Calculated properties

r2SCAN run on LuSeBr (Pmmn) finished: electron effective mass = 0.69 electron masses
r2SCAN run on LiMnAs (R-3m) finished: electron effective mass = 0.82 electron masses
r2SCAN run on Sr3(AsO4)2 (strontium arsenate) (R-3m) finished: electron effective mass = 0.43 electron masses
r2SCAN run on In2O2(CO3) (Pnma) finished: electron effective mass = 0.37 electron masses